Computed values

NaSbI4 (C2/m)
functional: r2SCAN+rVV10
cell volume per atom: 38.7 Å3/atom

Ba5Bi2O2 (Ima2, No. 46)
functional: G0W0 from r2SCAN (with r2SCAN's spin-orbit coupling added)
calculated minimum direct band gap (G0W0+SOC): 1.39 eV
calculated minimum direct gap minus fundamental gap from G0W0 with spin-orbit coupling: 0.08 eV